When SnSi3 (#156) ([0001] axis strained uniaxially by -2%) is calculated with GFN1-xTB (tight binding), the mean atomic volume is 23.9 Å³ per atom. We ran HSE06 on Sr2LaNbO6 (#12) and found that its mean atomic volume is 15.1 Å³ per atom. When MnIn (P6/mmm) (-2% uniaxial strain along [11-20]) is calculated with PBEsol, the mean atomic volume is 18.7 Å³ per atom. When TiNb2C2 (#166) is calculated with r²SCAN, the mean atomic volume is 12.5 Å³ per atom.